First-principles data

Compound & Space group & Functional & Minimum lanthanum–sulfur bond distance d$_{min}$ [angstrom] & Minimum lanthanum–selenium bond distance d$_{min}$ [angstrom] & Minimum lanthanum–tellurium bond distance d$_{min}$ [angstrom] \\
\hline
monoclinic La$_6$TeSe$_3$S$_2$ & #12 & r²SCAN+rVV10 & 2.93 & 2.95 & 3.13 \\